Computed values

InGa3Se2S2 (P-3m1), neutral Ga vacancy (next to 1 In and 3 S), 48-atom cell, from the pure elements; rVV10; energy of formation: 2.30 eV
Y6AsPSb4 (Cmmm, orthorhombic); WC (remark: doubtful: it includes the strain energy of another functional's geometry); formation energy referenced to the I4/mmm phases of Y3PSb2 and Y3AsSb2: 0.801 meV atom⁻¹